Computed values

Compound	Symmetry	Case	Functional	Remark	Result
Mg4Pt5Al	No. 123	Al-site Ga (Ga_Al), sublattice concentration 1/4	BEEF-vdW	doubtful: it includes the strain energy of another functional's geometry	ΔE_sub 1.0 eV
CdHgZn6Te8	No. 8	-	GGA-PBEsol	-	cell volume per atom 29 Å³ per atom
Sc6FeZn5	No. 71	(001) surface, 13.7 Å slab	r²SCAN	-	average distance from each atom to its closest neighbor 2.762 Å; film thickness t from the outermost nuclear positions 11.42 Å; minimum nearest-neighbour distance 2.631 Å
RbKCaH4	No. 107	neutral vacant K site (Va_K), pure-element reservoirs, 35-atom supercell	AM05	doubtful: it includes the strain energy of another functional's geometry	formation energy 3.3 eV
Pb2O3	-	thin (001)-oriented layer, roughly 9 angstroms thick	GGA-PBEsol	-	cell parameter a 6.040 Å; cell parameter along the b axis 8.460 Å; average distance from each atom to its closest neighbor 2.160 Å; geometric thickness (center to center of the outermost atoms) 7.506 Å
Ag9Cu	Pmmm	(110) surface, 4.6 Å film	HSE	-	electronic DOS in a window of about ±0.2 eV centered on the Fermi energy 0.223 states/eV per atom
Hf6InGaN	No. 156	-	rVV10	-	cell volume per atom 19 Å³ per atom
Bi2OSF2	No. 26	-	vdW-DF3-opt2	-	hole eff. mass (directional harmonic avg.) 1.268 m_e
Y4IrAg3	P4/mmm	(110) surface, 9.9 Å film	HSE	-	electronic DOS in a window of about ±0.2 eV centered on the Fermi energy 0.608 states/eV per atom
RbLi2BiCl6	R-3	(11-20) surface, 9.9 Å film	GGA-PBEsol	doubtful: the cell's symmetry or starting geometry may have kept it from a lower structure	E_surf 0.2 J/m2
BaMg3Ga2	No. 2	neutral vacant Mg site (Va_Mg) (next to 3 Ga and 6 Mg), 36-site supercell	HSE	-	electronic DOS in a window of about ±0.4 eV centered on the Fermi energy 0.442 states/eV per atom
TaVO5	No. 62	O-site C (C_O) (site 3 of 4), sublattice concentration 1/20	PBEsol+SOC	doubtful: differences from other cells or methods may come from unequal k-meshes, smearings or other settings	largest single-site spin moment (m_max) 0.649 μ_B
BaAl2Te4	No. 125	(101) surface, 7.8 Å slab	GGA-PBEsol	-	ionization energy 5.2 eV
CoPd	P3m1	-	HSE	doubtful: the cells may be in different spin or electronic states, so their differences needn't come from the stated change	electronic DOS in a window of about ±0.4 eV centered on the Fermi energy 0.441 states/eV per atom; spin polarization near the Fermi level -41.24 %
LaZnAl2Si	I4mm	neutral La-on-Al antisite, 25-atom cell, from the pure elements	WC	doubtful: it includes the strain energy of another functional's geometry	formation energy 1.7 eV
VW3	No. 225	neutral vacant W site (Va_W) (next to 8 W), W-rich environment, 32 atoms per supercell	r²SCAN	-	formation energy 4.6 eV
PtB	P-3m1	(10-10) surface, 10.6 Å film	HSE	doubtful	electron work function 5.5 eV
ordered Zr3In0.5Al0.5	No. 200	-	HSE	-	electronic DOS in a window of about ±0.4 eV centered on the Fermi energy 0.901 states/eV per atom
PbFCl-type CaHCl	-	-	GGA-PBEsol	-	calculated widest gap in the density of states around EF 3.602 eV; calculated energy gap between occupied and unoccupied states 3.602 eV
Cr4Al	-	thin (110)-oriented layer, ~9 Å thick ({310} of the parent cubic lattice), outermost Cr replaced by Mn	SOGGA	doubtful	electron work function 4.4 eV
ordered Cd0.8Zn0.2Se	No. 82	-	PET-OMat-S (machine-learned potential)	-	cell volume per atom 29 Å³ per atom
SnMoS3Se	No. 12	-	r²SCAN	-	calculated band-gap energy 0.0 eV
LaRhPdP2	No. 129	-	PET-OMAD-S (machine-learned potential)	-	ΔEf -1.2 eV/atom
ordered Mg0.75Zn0.25Au	No. 123	(110) surface, 9.2 Å slab	r²SCAN	-	calculated band-gap energy 0.0 eV
Ti5C4O	No. 71	(001) surface, 7.6 Å slab	PBEsol+DMFT	-	largest long-lived d-shell local moment in the paramagnetic state 0.094 μ_B; highest instantaneous on-site magnetic moment of the d electrons 1.533 μ_B; quasiparticle mass enhancement 1.132
Mg3Y3RhPd2	P-62m	-	HSE	doubtful: it includes the strain energy of another functional's geometry	ΔEf -0.8 eV/atom
Pd5AgZn4	No. 123	(101) surface, 11.4 Å slab	GGA-PBEsol	-	E_surf 1.8 J/m2
SrMg4La	No. 216	neutral Mg self-interstitial (Mg_i), pure-element reservoirs, 24-atom supercell	HSE	doubtful: it includes the strain energy of another functional's geometry	formation energy 2.0 eV
BaIrGe3	No. 107	Ge-site Sb (Sb_Ge) (4-fold site), sublattice concentration 1/15	optB88-vdW	-	electronic DOS in a window of about ±0.4 eV centered on the Fermi energy 0.362 states/eV per atom
PbFe2HfO6	No. 38	-	PBEsol+DMFT	not the ground state	largest long-lived d-shell local moment in the paramagnetic state 4.685 μ_B; highest instantaneous on-site magnetic moment of the d electrons 4.715 μ_B
K3ScH5F	No. 1	-	PET-MAD-S 1.6 (machine-learned potential)	-	elastic-constant Debye temperature TD 291.0 K
Hf3S4Se2	P31m	neutral S vacancy (site 1 of 2), 27-atom cell	HSE06+D3(BJ)	doubtful: the k-mesh, or the interpolation on it, may be too coarse	calculated widest gap in the density of states around EF 1.756 eV